Computed values

crystal, functional, remark, "upper limit to log₁₀ k at 100 °C (high-pressure limit, k in cm³ molecule⁻¹ s⁻¹)", "upper limit to log₁₀ k at 200 °C (high-pressure limit, k in cm³ molecule⁻¹ s⁻¹)", "upper limit to log₁₀ k at 300 °C (high-pressure limit, k in cm³ molecule⁻¹ s⁻¹)", "upper limit to log₁₀ k at 400 °C (high-pressure limit, k in cm³ molecule⁻¹ s⁻¹)"
gas-phase reaction Ta(NH₂)₃F₂ + NH₃ → Ta(NH₂)₄F + HF, collision-limit rate theory on PBE0-D3(BJ)//ωB97X-D3(BJ), "the same calculation in ωB97M-V missed its lab check on rates; no saddle was found, and the real rate may be far lower", -23.8, -20.7, -18.7, -17.3